Q: What does GGA-PBEsol give for Al(Ge) in BaZrGeO5 (C2/c, monoclinic) (substituted fraction x = 1/4)?
A: The total spin moment per cell is 1 μB and the largest on-site spin moment is 0.372 μB.

Q: What does TASK give for neutral Va(Se) (site 2 of 2) in MoSeTe (P-3m1, trigonal) (36-site supercell) (remark: doubtful)?
A: The total spin moment per cell is 0.125 μB and the largest on-site spin moment is 0.032 μB.

Q: What does r2SCAN+D3(BJ)-ATM give for Ca(Na) in NaLa2RuO6 (P2_1/c, monoclinic) (substituted fraction x = 1/4) (remark: not the ground state)?
A: The total spin moment per cell is 11 μB and the largest on-site spin moment is 1.717 μB.

Q: What does r²SCAN give for I(Se) (3-fold site) in Na2TaVSe4 (P-6m2, hexagonal) (substituted fraction x = 1/16) (remark: doubtful)?
A: The total spin moment per cell is 9.004 μB and the largest on-site spin moment is 2.178 μB.

Q: What does r2SCAN+rVV10 give for As(Te) (next to 4 Hg) in Hg4Zn2Se3Te3 (Pm, monoclinic) (substituted fraction x = 1/6) (remark: doubtful: the moment doesn't fit the electron count, so bands are partly filled on this k-mesh)?
A: The total spin moment per cell is 0.625 μB and the largest on-site spin moment is 0.126 μB.

Q: What does rev-vdW-DF2 give for neutral Cs(i) in CsPdO6I (P312, trigonal) (27-site supercell)?
A: The total spin moment per cell is 0.998 μB and the largest on-site spin moment is 0.226 μB.

Task: estimate the MS-B86bl result for Pb(In) (site 3 of 3) in In6AlPSb6 (P1, triclinic) (substituted fraction x = 1/12) (remark: doubtful).
Answer: total spin moment per cell 0.486 μB and largest on-site spin moment 0.044 μB

Q: What does GGA-PBEsol give for Mn(As) in NbAs (I4_1md, tetragonal) (substituted fraction x = 1/18) (remark: doubtful: the moment doesn't fit the electron count, so bands are partly filled on this k-mesh)?
A: The total spin moment per cell is 2.888 μB and the largest on-site spin moment is 2.721 μB.

Task: estimate the r2SCAN+D3(BJ)-ATM result for Ge(As) in RbK2Cu3As2 (R-3m, rhombohedral) (substituted fraction x = 1/8).
Answer: total spin moment per cell 1 μB and largest on-site spin moment 0.169 μB

Task: estimate the HSEsol result for S substituting for N in Co3N (P6322) (1 in 6).
Answer: total spin moment per cell 35.07 μB and largest on-site spin moment 2.077 μB

Task: estimate the r2SCAN+D3(BJ) result for neutral Va(H) (site 1 of 2) in HfSeH2 (R3m, rhombohedral) (32-site supercell) (remark: doubtful: the moment doesn't fit the electron count, so bands are partly filled on this k-mesh).
Answer: total spin moment per cell 0.778 μB and largest on-site spin moment 0.055 μB

Q: What does r2SCAN+D3(BJ) give for Br substituting for S (site 6 of 10) in ZrTi2Sn2S10 (P3m1) (1 in 30) (remark: doubtful: the moment doesn't fit the electron count, so bands are partly filled on this k-mesh)?
A: The total spin moment per cell is 0.624 μB and the largest on-site spin moment is 0.067 μB.

Task: estimate the r²SCAN result for W(Ta) in CuTa2O6 (Immm, orthorhombic) (substituted fraction x = 1/8).
Answer: total spin moment per cell 3 μB and largest on-site spin moment 0.554 μB

Q: What does DFT-LDA give for Co(Cu) in CaCuAs (P31m, trigonal) (substituted fraction x = 1/9)?
A: The total spin moment per cell is 0.000 μB and the largest on-site spin moment is 0.000 μB.

Task: estimate the r²SCAN result for Sr substituting for Y (site 2 of 2) in YPS (Pnma) (1 in 16) (remark: doubtful).
Answer: total spin moment per cell 0.000 μB and largest on-site spin moment 0.000 μB

Q: What does r²SCAN give for Cu(Co) in CoSnF6 (R-3, rhombohedral) (substituted fraction x = 1/4)?
A: The total spin moment per cell is 10 μB and the largest on-site spin moment is 2.743 μB.

Q: What does HSE06+D3(BJ) give for a neutral S vacancy (site 1 of 7) in Mo3ReS7Te (Pm) (24-atom cell)?
A: The total spin moment per cell is 0.000 μB and the largest on-site spin moment is 0.731 μB.

Task: estimate the PBE0 result for Sb(V) in TiVO4 (Pca2_1, orthorhombic) (substituted fraction x = 1/8).
Answer: total spin moment per cell 8 μB and largest on-site spin moment 1.597 μB

Task: estimate the r²SCAN result for a vanadium atom occupying a Zr lattice site in cubic MgZrF6 (substituted fraction x = 1/4).
Answer: total spin moment per cell 1 μB and largest on-site spin moment 0.887 μB

Q: What does GGA-PBEsol give for O(N) (site 2 of 8) in InAl3N4 (Pm, monoclinic) (substituted fraction x = 1/16) (remark: doubtful: the moment doesn't fit the electron count, so bands are partly filled on this k-mesh)?
A: The total spin moment per cell is 0.634 μB and the largest on-site spin moment is 0.066 μB.

Q: What does TASK give for a vanadium atom occupying an Ag lattice site in tetragonal AgInS2 (25% V doping) (remark: doubtful: the moment doesn't fit the electron count, so bands are partly filled on this k-mesh)?
A: The total spin moment per cell is 3.814 μB and the largest on-site spin moment is 2.751 μB.

Task: estimate the TASK result for Cd(Ag) in Ag3NbS4 (P-43m, cubic) (substituted fraction x = 1/12).
Answer: total spin moment per cell 1 μB and largest on-site spin moment 0.369 μB

Task: estimate the rev-vdW-DF2 result for Pb substituting for Li (next to 1 As, 3 Li and 2 Sb) in Cs2Li4AsSb (Pmm2) (1 in 16) (remark: doubtful).
Answer: total spin moment per cell 0.223 μB and largest on-site spin moment 0.027 μB

Q: What does SOGGA11 give for W(As) (6-fold site) in alpha-As2Te3 (substituted fraction x = 1/12) (remark: doubtful: the moment doesn't fit the electron count, so bands are partly filled on this k-mesh)?
A: The total spin moment per cell is 1.219 μB and the largest on-site spin moment is 0.597 μB.